Simulation summary

compound, symmetry, case, functional, remark, result
Gd3Au3Bi4, I-43d, "Sb on the Bi site, 1/16 substitution", PBEsol, -, net spin moment of the cell 84 μB; largest spin moment on one atom 6.955 μB
MgZn3SeTe3, R3m, "neutral Zn-on-Te antisite (site 3 of 3), supercell of 32 atoms", r2SCAN, doubtful, net spin moment of the cell 0.223 μB; largest spin moment on one atom 0.029 μB
RbKSc2S4, P-6m2, "Ca on the Sc site, 1/8 substitution", PBEsol, doubtful, net spin moment of the cell 0.395 μB; largest spin moment on one atom 0.047 μB
LiLa2AuO2Se2, P-4m2, "neutral Se-on-Au antisite, supercell of 32 atoms", WC, -, net spin moment of the cell 1 μB; largest spin moment on one atom 0.319 μB
cubic Zn3N2, -, "Co on the Zn site, 1/24 substitution", PBEsol, -, net spin moment of the cell 3.074 μB; largest spin moment on one atom 2.116 μB
Pt2NiGa, P4/mmm, "Al on the Ga site, 1/8 substitution", PBEsol, "doubtful: the cells may be in different spin or electronic states, so their differences needn't come from the stated change", net spin moment of the cell 3.585 μB
SO3, P21/c, "Nb on the S site, 1/8 substitution", rVV10, -, net spin moment of the cell 1 μB; largest spin moment on one atom 0.454 μB
AlBrI2, Cm, "neutral Al vacancy, 36-atom cell", HSE06+D3(BJ), doubtful, net spin moment of the cell 1 μB
Hf2ZrTiS8, P3m1, "neutral S vacancy (site 6 of 8), supercell of 36 atoms", r2SCAN+D3(BJ)-ATM, -, net spin moment of the cell 1.982 μB; largest spin moment on one atom 0.529 μB
GaAl7N4P4, Cm, "neutral N vacancy (site 1 of 4), 48-atom cell", PBEsol0, "doubtful: the moment doesn't fit the electron count, so bands are partly filled on this k-mesh", net spin moment of the cell 2 μB; largest spin moment on one atom 0.091 μB
K6CdTe4, P63mc, "neutral Cd vacancy, supercell of 44 atoms", SOGGA, -, net spin moment of the cell 2 μB; largest spin moment on one atom 0.262 μB
TiSn3S8, R-3m, "neutral Ti self-interstitial, supercell of 24 atoms", PBEsol, doubtful, net spin moment of the cell 0.070 μB; largest spin moment on one atom 0.026 μB
β-ZnMoO4, -, "Mn on the Mo site, 1/4 substitution", PBEsol, -, net spin moment of the cell 1 μB; largest spin moment on one atom 0.852 μB
Mg3Cd2HgS6, Cm, "Cu on the Cd site (site 2 of 2), 1/6 substitution", r2SCAN+D4, -, net spin moment of the cell 1 μB; largest spin moment on one atom 0.450 μB
ScInGa2N4, C2/m, "neutral Ga vacancy, 32-atom cell", AM05, "doubtful: the moment doesn't fit the electron count, so bands are partly filled on this k-mesh", net spin moment of the cell 1.516 μB; largest spin moment on one atom 0.156 μB
wurtzite BN, -, "Se on the B site, 1/24 substitution", LDA+U, "doubtful: the moment doesn't fit the electron count, so bands are partly filled on this k-mesh", net spin moment of the cell 0.852 μB; largest spin moment on one atom 0.267 μB
epsilon-InSe, -, "Cr on the In site (site 1 of 2), dopant: Cr, 6.25%", TASK, "doubtful: the moment doesn't fit the electron count, so bands are partly filled on this k-mesh", net spin moment of the cell 3.222 μB; largest spin moment on one atom 3.405 μB
Y2MnSe4, Fd-3m, "neutral Se vacancy, supercell of 28 atoms", r2SCAN, "doubtful: the moment doesn't fit the electron count, so bands are partly filled on this k-mesh", net spin moment of the cell 18.11 μB; largest spin moment on one atom 4.478 μB
BaV3O8, P21/m, "Mn on the vanadium site (site 1 of 3), 1/12 substitution", PBEsol, -, net spin moment of the cell 6 μB; largest spin moment on one atom 2.107 μB
Sr4HgPb2, R-3m, "Lu on the Sr site (7-fold site), 1/16 substitution", PBEsol, "doubtful: the moment doesn't fit the electron count, so bands are partly filled on this k-mesh", net spin moment of the cell 0.538 μB; largest spin moment on one atom 0.032 μB
graphite (C), P63/mmc, "Zn substituting for C (site 1 of 2), 1 in 48", MS0, doubtful, net spin moment of the cell 0.223 μB; largest spin moment on one atom 0.032 μB
SrRhO6I, P312, "neutral F interstitial, supercell of 27 atoms", PBEsol, -, net spin moment of the cell 1 μB; largest spin moment on one atom 0.131 μB
Fe3Al2Si3, P-1, "Zr on the Al site (13-fold site), 1/8 substitution", PBEsol, -, net spin moment of the cell 0.939 μB; largest spin moment on one atom 0.181 μB
Pt2SSe2Te, P21, "P on the Se site (next to 2 Pt and 1 Te), dopant: P, 12.5%", LDA, doubtful, net spin moment of the cell 0.000 μB; largest spin moment on one atom 0.000 μB